Calculated properties

reaction SiF₃-OSn(OH)₃ + H2O (aqueous Si–O cleavage, Sn silicate cluster model), model with 3 extra explicit waters, reacting associatively in pure water / LC-ωPBE-D3(BJ)/SMD//B3LYP-D4 (remark: this method missed its lab check; in ωB97M-V/SMD it lies below a neighboring minimum, so is no barrier from that side; includes the metal's uptake of water; the metal may hold too few waters; forms with a further bridge, which can be much lower, were left out) / Gibbs energy of the second transition state relative to the separated reactants (H transfer, 25 °C) -27.0 kJ/mol
acidic hydrolysis of Si(OH)₃-F with H₃O⁺ in aqueous solution (Si–F bond scission), 6 additional explicit water molecules, 1 M etchant, associative mechanism / r²SCAN-D4/SMD//B3LYP-D4 (remark: this method missed its lab check; in ωB97M-V/SMD it lies below a neighboring minimum, so is no barrier from that side; probably too high, as the hydronium must stay beside the bond) / Gibbs energy of the second transition state relative to the separated reactants (H transfer, 25 °C) 38.0 kJ/mol
the aqueous cleavage of the Sc-N bond of ScCl2(H2O)-NHSc(OH)2(H2O) (a cluster model of ScN) by H3PO4, 3 further explicit waters, etchant at 1 mol/L, a path on which the metal first binds the new group / ωB97M-V/C-PCM//B3LYP-D4 (remark: this method missed its lab check; no saddle was found, so a constrained structure stands in for it; includes the metal's uptake of water; the metal may hold too few waters; forms with a further bridge, which can be much lower, were left out) / Gibbs energy of the second transition state relative to the separated reactants (Sc-N breaks, 25 °C) -112.7 kJ/mol
aqueous-phase oxidation of Ge(OH)₂F-SiH₃ (a cluster representing SiGe) at the Ge-Si bond by the HO₂⁻ ion, stepwise oxidation mechanism, 3 additional explicit waters, etchant concentration 1 mol/L / PBE0-D3(BJ)/SMD//B3LYP-D4 (remark: this method missed its lab check) / Gibbs energy of the second transition state relative to the separated reactants (Si-O forms and Ge-O breaks, 25 °C) 12.9 kJ/mol / Gibbs energy of the third transition state relative to the separated reactants (Ge-O forms, Ge-Si breaks, O-O breaks and H transfer, 25 °C) -2.9 kJ/mol
reaction Zr(OH)₃-OZr(OH)₃ + CH3COOH (aq, Zr-O cleavage, ZrO₂ cluster model), 3 extra explicit H2O, [etchant] = 1 M, incoming ligand coordinates to the metal first / PBE0-D3(BJ)/SMD//B3LYP-D4 (remark: this method missed its lab check; in ωB97M-V/SMD it lies below a neighboring minimum, so is no barrier from that side; includes the metal's uptake of water; the metal may hold too few waters; forms with a further bridge, which can be much lower, were left out) / Gibbs energy of the second transition state relative to the separated reactants (H transfer, 25 °C) -65.3 kJ/mol
rupture of the Si-N bond between SiF₂ and NH in ring SiF₂NH(SiH₂NH) (cluster model of silicon nitride) by HF with H₃O⁺ in water, 3 additional explicit water molecules, 1 M preassociated etchant, associative pathway / r²SCAN-D4/SMD//B3LYP-D4 (remark: this method missed its lab check; in ωB97M-V/SMD it lies below a neighboring minimum, so is no barrier from that side; a structure keeps a stray imaginary mode) / Gibbs energy of the second transition state relative to the separated reactants (Si-N breaks, 25 °C) -82.4 kJ/mol
wet-etch step in which aqueous OH⁻ and N(CH₃)₄⁺ together break the Si-Ge bond of the SiGe model Si(GeH₃)₃-GeH₃, 3 additional explicit water molecules, 1 M preassociated etchant, associative pathway / r²SCAN-D4/SMD//B3LYP-D4 (remark: this method missed its lab check; no saddle was found, so a constrained structure stands in for it) / Gibbs energy of the second transition state relative to the separated reactants (Si-Ge breaks, 25 °C) 59.9 kJ/mol
cleavage of Si-O in Si(CF₃)(OH)₂-OSiH₃ by H₃PO₄ in water, Si(CF₃)(OH)₂-OSiH₃ being a cluster model of either a low-k film or a silane monolayer, 3 additional explicit water molecules, 1 M etchant, associative mechanism / ωB97M-V/C-PCM//B3LYP-D4 (remark: this method missed its lab check; in ωB97M-V/SMD it lies below a neighboring minimum, so is no barrier from that side) / Gibbs energy of the second transition state relative to the separated reactants (H transfer, 25 °C) 44.1 kJ/mol
the aqueous cleavage of the Ge-Si bond of Ge(SiH3)2F-SiH3 (a cluster model of SiGe) by OH⁻, 3 further explicit waters, etchant at 1 mol/L, associative path / ωB97M-V/SMD//B3LYP-D4 (remark: this method missed its lab check; no saddle was found, so a constrained structure stands in for it) / Gibbs energy of the second transition state relative to the separated reactants (Ge-Si breaks, 25 °C) 85.5 kJ/mol
reaction of H₂O₂ with Hf(OH)₃–OHf(OH)₃ (model compound for HfO₂) in water that cleaves the Hf–O linkage but not the reagent's O–O bond, 3 extra explicit H2O, [etchant] = 1 M, incoming ligand coordinates to the metal first / ωB97M-V/SMD//B3LYP-D4 (remark: this method missed its lab check; in ωB97M-V/SMD it lies below a neighboring minimum, so is no barrier from that side; includes the metal's uptake of water; the metal may hold too few waters; forms with a further bridge, which can be much lower, were left out) / Gibbs energy of the second transition state relative to the separated reactants (H transfer, 25 °C) -107.2 kJ/mol / Gibbs energy of the third transition state relative to the separated reactants (H transfer, 25 °C) -126.0 kJ/mol
acid hydrolysis of the Ge–Si bond in the SiGe cluster model Ge(OH)₃-SiH₃ by aqueous H₃O⁺, extra explicit H2O: 3, etchant: 1 mol/L, mechanism: dissociative / PBE0-D3(BJ)/SMD//B3LYP-D4 (remark: this method missed its lab check; no saddle was found, so a constrained structure stands in for it; probably too high, as the hydronium must stay beside the bond) / Gibbs energy of the second transition state relative to the separated reactants (Ge-O forms and H transfer, 25 °C) 183.1 kJ/mol
the aqueous cleavage of the Si-O bond of Si(OH)3-OSi(NH2)3 (a cluster model of silicon oxynitride) by water (helped by H3PO4), 3 further explicit waters, etchant at 1 mol/L, associative path / r²SCAN-D4/SMD//B3LYP-D4 (remark: this method missed its lab check; in ωB97M-V/SMD it lies below a neighboring minimum, so is no barrier from that side) / Gibbs energy of the second transition state relative to the separated reactants (2 H transfers, 25 °C) 49.8 kJ/mol / Gibbs energy of the third transition state relative to the separated reactants (Si-O breaks, 25 °C) 52.1 kJ/mol
the aqueous cleavage of the Ge-O bond of Ge(GeH3)2(OH)-OGeH3 (a cluster model of germanium's native oxide) by HCl, 3 further explicit waters, etchant at 1 mol/L, its parts already together, associative path / LC-ωPBE-D3(BJ)/SMD//B3LYP-D4 (remark: this method missed its lab check; in ωB97M-V/SMD it lies below a neighboring minimum, so is no barrier from that side) / Gibbs energy of the second transition state relative to the separated reactants (Ge-O breaks, 25 °C) 7.3 kJ/mol
H₃PO₄-induced Si–O scission of Si(OSiH₃)₂(NH₂)-OSiH₃ (SiON cluster model) in water, 3 additional explicit water molecules, 1 M etchant, associative mechanism / ωB97M-V/SMD//B3LYP-D4 (remark: this method missed its lab check; no saddle was found, so a constrained structure stands in for it) / Gibbs energy of the second transition state relative to the separated reactants (Si-O breaks and H transfer, 25 °C) 31.8 kJ/mol
aqueous-phase scission of the tantalum–oxygen bond in TaO(OH)₂-OTaO(OH)₂ (a molecular model for Ta₂O₅) by HF, 2 extra explicit H2O, [etchant] = 1 M, incoming ligand coordinates to the metal first / LC-ωPBE-D3(BJ)/SMD//B3LYP-D4 (remark: this method missed its lab check; the vibrations don't confirm a saddle; includes the metal's uptake of water; the metal may hold too few waters; forms with a further bridge, which can be much lower, were left out) / Gibbs energy of the second transition state relative to the separated reactants (Ta-O breaks, 25 °C) -29.9 kJ/mol
wet chemical oxidation of the In-Sb bond in InSb (cluster model In(OH)₂(H₂O)-SbH₂) by aqueous Br₂, stepwise oxidation mechanism, 3 additional explicit waters, etchant concentration 1 mol/L / ωB97M-V/SMD//B3LYP-D4 (remark: this method missed its lab check; no saddle was found, so a constrained structure stands in for it; in ωB97M-V/SMD it lies below a neighboring minimum, so is no barrier from that side; includes the metal's uptake of water; the metal may hold too few waters) / Gibbs energy of the second transition state relative to the separated reactants (Sb-O forms, 25 °C) -191.9 kJ/mol
oxidative reaction of CH3C(O)OOH with the Si–Si linkage of the silicon model cluster Si(OH)₃–SiH(SiH₃)₂ in aqueous medium, stepwise oxidation mechanism, 3 additional explicit waters, etchant concentration 1 mol/L / LC-ωPBE-D3(BJ)/SMD//B3LYP-D4 (remark: this method missed its lab check; in ωB97M-V/SMD it lies below a neighboring minimum, so is no barrier from that side) / Gibbs energy of the second transition state relative to the separated reactants (H transfer, 25 °C) 56.3 kJ/mol
Si-Cl cleavage reaction between the HF₂⁻ anion and halogen-etched silicon in aqueous media (cluster model: Si(SiH₃)₃-Cl), with 1 more explicit water and 1 M etchant, adduct-forming associative path / ωB97M-V/SMD//B3LYP-D4 (remark: this method missed its lab check; no saddle was found, so a constrained structure stands in for it; with so few waters the separated reactants lie too high, so the etchant seems too reactive) / Gibbs energy of the second transition state relative to the separated reactants (Si-Cl breaks, 25 °C) -13.1 kJ/mol
aqueous GeH₂(SiH₃)-SiH₃ + HF + H₃O⁺ reaction (Ge–Si cleavage, SiGe cluster model), 3 further explicit H2O molecules, [etchant] 1 M, preassociated, dissociative path / r²SCAN-D4/SMD//B3LYP-D4 (remark: this method missed its lab check; no saddle was found, so a constrained structure stands in for it) / Gibbs energy of the second transition state relative to the separated reactants (Ge-F forms and 2 H transfers, 25 °C) 157.1 kJ/mol
aqueous Si(GeH₃)(OH)₂-GeH₃ + OH⁻ reaction (Si–Ge cleavage, SiGe cluster model), 4 additional explicit water molecules, 1 M etchant, associative mechanism / r²SCAN-D4/SMD//B3LYP-D4 (remark: this method missed its lab check; in ωB97M-V/SMD it lies below a neighboring minimum, so is no barrier from that side) / Gibbs energy of the second transition state relative to the separated reactants (Si-Ge breaks, 25 °C) 1.3 kJ/mol
Ga-Sb bond-breaking step in wet etching of GaSb (modeled by the GaCl₂(H₂O)-SbH₂ cluster) by liquid water, pure-water hydrolysis, 3 explicit water molecules added / r²SCAN-D4/SMD//B3LYP-D4 (remark: this method missed its lab check; no saddle was found, so a constrained structure stands in for it; includes the metal's uptake of water; the metal may hold too few waters) / Gibbs energy of the second transition state relative to the separated reactants (Ga-Sb breaks, 25 °C) 58.5 kJ/mol
aqueous Ge(SiH₃)₃-OH + HF₂⁻ reaction (Ge–O cleavage, SiGe cluster model), 3 additional explicit water molecules, 1 M etchant, associative mechanism / PBE0-D3(BJ)/SMD//B3LYP-D4 (remark: this method missed its lab check; no saddle was found, so a constrained structure stands in for it) / Gibbs energy of the second transition state relative to the separated reactants (Ge-O breaks, 25 °C) 39.6 kJ/mol
wet-etch step in which aqueous F⁻ together with NH₄⁺ breaks the Si-N bond of Si(CH₃)(NH₂)₂-NHSiH₃ (cluster model for SiCN), 3 additional explicit water molecules, 1 M preassociated etchant, associative pathway / r²SCAN-D4/SMD//B3LYP-D4 (remark: this method missed its lab check; in ωB97M-V/SMD it lies below a neighboring minimum, so is no barrier from that side) / Gibbs energy of the second transition state relative to the separated reactants (2 H transfers, 25 °C) 35.9 kJ/mol
aqueous Ga(OH)₂(H₂O)-NHGa(OH)₂(H₂O) + HF + H₃O⁺ reaction (Ga–N cleavage, GaN cluster model), explicit solvation by 3 extra waters, 1 molar etchant in preassociated form, bond from metal to entering group formed first / PBE0-D3(BJ)/SMD//B3LYP-D4 (remark: this method missed its lab check; no saddle was found, so a constrained structure stands in for it; includes the metal's uptake of water; the metal may hold too few waters; forms with a further bridge, which can be much lower, were left out) / Gibbs energy of the second transition state relative to the separated reactants (Ga-N breaks, 25 °C) 6.3 kJ/mol
cleavage of the Si-O bond of Si(OH)₂-O by HF with H₃PO₄ in aqueous solution, ring Si(OH)₂O(SiH₂O) (cluster model of strained SiO₂), 3 additional explicit water molecules, 1 M preassociated etchant, associative pathway / ωB97M-V/C-PCM//B3LYP-D4 (remark: this method missed its lab check; in ωB97M-V/SMD it lies below a neighboring minimum, so is no barrier from that side) / Gibbs energy of the second transition state relative to the separated reactants (Si-O breaks and H transfer, 25 °C) -19.3 kJ/mol
wet-etch step in which OH⁻(aq) breaks the Si-Si bond of Si(OH)₃-Si(GeH₃)₃ (cluster model of SiGe), 3 additional explicit water molecules, 1 M etchant, associative mechanism / r²SCAN-D4/SMD//B3LYP-D4 (remark: this method missed its lab check; in ωB97M-V/SMD it lies below a neighboring minimum, so is no barrier from that side) / Gibbs energy of the second transition state relative to the separated reactants (Si-Si breaks, 25 °C) 6.9 kJ/mol
the aqueous cleavage of the Si-Si bond of SiH2-SiH2 in the ring SiH2(SiH2)5 (a cluster model of amorphous silicon) by F⁻, 3 further explicit waters, etchant at 1 mol/L, associative path / ωB97M-V/C-PCM//B3LYP-D4 (remark: this method missed its lab check; no saddle was found, so a constrained structure stands in for it) / Gibbs energy of the second transition state relative to the separated reactants (Si-Si breaks, 25 °C) 83.1 kJ/mol / Gibbs energy of the third transition state relative to the separated reactants (Si-O forms, 25 °C) 80.6 kJ/mol
aqueous TaO(OH)₂-OTaO(OH)₂ + HF₂⁻ reaction (Ta–O cleavage, Ta₂O₅ cluster model), 4 extra explicit H2O, [etchant] = 1 M, incoming ligand coordinates to the metal first / PBE0-D3(BJ)/SMD//B3LYP-D4 (remark: this method missed its lab check; no saddle was found, so a constrained structure stands in for it; includes the metal's uptake of water; the metal may hold too few waters; forms with a further bridge, which can be much lower, were left out) / Gibbs energy of the second transition state relative to the separated reactants (Ta-F forms and H transfer, 25 °C) -87.0 kJ/mol
Si(CH₃)₂-O Si-O bond of the ring Si(CH₃)₂O(SiH₂O)₃ (a low-k organosilicate cluster model) cleaved by HF₂⁻ in water, 3 additional explicit water molecules, 1 M etchant, associative mechanism / r²SCAN-D4/SMD//B3LYP-D4 (remark: this method missed its lab check; in ωB97M-V/SMD it lies below a neighboring minimum, so is no barrier from that side) / Gibbs energy of the second transition state relative to the separated reactants (Si-O breaks and H transfer, 25 °C) 65.4 kJ/mol
the aqueous cleavage of the Si-O bond of SiF3-OSi(OH)3 (a cluster model of SiO2) by OH⁻, 2 further explicit waters, etchant at 1 mol/L, associative path / LC-ωPBE-D3(BJ)/SMD//B3LYP-D4 (remark: this method missed its lab check; in ωB97M-V/SMD it lies below a neighboring minimum, so is no barrier from that side) / Gibbs energy of the second transition state relative to the separated reactants (Si-O forms, 25 °C) -60.4 kJ/mol
the aqueous oxidation of the Zn-Se bond of Zn(OH)(H2O)2-SeH (a cluster model of ZnSe) by Br2, 3 further explicit waters, etchant at 1 mol/L, multistep oxidation / r²SCAN-D4/SMD//B3LYP-D4 (remark: this method missed its lab check; in ωB97M-V/SMD it lies below a neighboring minimum, so is no barrier from that side; includes the metal's uptake of water; the metal may hold too few waters) / Gibbs energy of the second transition state relative to the separated reactants (Zn-Se breaks and Br-Br breaks, 25 °C) -60.0 kJ/mol
SiF₃-NHSi(NH₂)₃ + H2O reaction in aqueous solution (Si–N cleavage, silicon nitride cluster model), model with 3 extra explicit waters, reacting associatively in pure water / r²SCAN-D4/SMD//B3LYP-D4 (remark: this method missed its lab check; in ωB97M-V/SMD it lies below a neighboring minimum, so is no barrier from that side) / Gibbs energy of the second transition state relative to the separated reactants (H transfer, 25 °C) -3.3 kJ/mol